Calculated properties

Formula & System & Theory & Remark & ²⁷Al isotropic hyperfine coupling constant [MHz] & ²⁷Al dipolar hyperfine coupling b (A$_∥$ = a$_{iso}$ + 2b) [MHz] \\
\hline
w-AlN & $\mathrm{Tc_{Al}}$, charge +1, spin 1/2, about Cs symmetry, nucleus: Al with 4 N at 1.86 to 1.95 Å, 2.93 Å from the atom with the most spin & r2SCAN on HSE06 geometries & the isotropic part lacks core polarization & 31.9 & 2.39 \\